Within optB86b-vdW, the (110) face of CoHfRuSc (space group F-43m) (d_slab = 8.9 Å) (remark: doubtful: it includes the strain energy of another functional's geometry) is found to have a surface formation energy of 2.3 J m-2.
Within HSE03, ordered WS1.5Se0.5 (space group P3m1) is found to have a calculated largest eigenvalue gap in the neighborhood of the Fermi level of 1.240 eV and a calculated HOMO-LUMO energy gap ΔEHL of 1.240 eV.
Within mBEEF, Ge_Nb in sulvanite Cu3NbTe4 (substituted fraction x = 1/4) is found to have a calculated largest eigenvalue gap in the neighborhood of the Fermi level of 0.453 eV and a calculated HOMO-LUMO energy gap ΔEHL of 0.000 eV.
Within PBEsol, InPbSn2Ti8 (space group Imm2) is found to have a DOS within ~0.4 eV of EF of 1.012 states/eV per atom and a Ti4PbSn–Ti4InSn mixing energy (P-6m2 endmembers as reference) of -3.277 meV/atom.
Within r2SCAN, V_Au^0 in AuC2SiTa4 (space group P-6m2) (32 atoms per supercell) is found to have a DOS within ~0.4 eV of EF of 0.428 states/eV per atom.
The (010) face of Lu2S2Te (space group Immm) (d_slab = 7.8 Å) was studied in PET-OMat-S (machine-learned potential), where its surface formation energy equals 0.4 J m-2.
Xe_i^0 in Ag3S8Ti3 (space group R-3m) (28-atom host supercell, chemical potentials taken from the elemental phases) was studied in r2SCAN+SOC (remark: doubtful: it includes the strain energy of another functional's geometry), where its formation enthalpy equals 3.1 eV.
Within r2SCAN, V_Sr^0 (5-fold site) in Ba2In5SnSr3 (space group P-6m2) (33 atoms per supercell) is found to have a DOS within ~0.4 eV of EF of 0.458 states/eV per atom.
Within HSE06, Br_Te in In3Te3Y10 (space group P-62m) (substituted fraction x = 1/6) is found to have a substitutional energy of 1.4 eV.
V_Ge^0 in Ba2CuGeSi2 (space group Fmmm) (24 atoms per supercell) was studied in HSE06, where its DOS within ~0.4 eV of EF equals 0.305 states/eV per atom.
Within LDA, V_Al^0 (site 2 of 4) in Al4In3P4Sb3 (space group R3m) (42-atom host supercell, chemical potentials taken from the elemental phases) (remark: doubtful: it includes the strain energy of another functional's geometry) is found to have a formation enthalpy of 1.0 eV.
Te_Sb (site 4 of 4) in ordered In0.625Al0.375As0.5Sb0.5 (space group R3m) (substituted fraction x = 1/12) was studied in LDA (remark: doubtful: it includes the strain energy of another functional's geometry), where its substitutional energy equals 0.3 eV.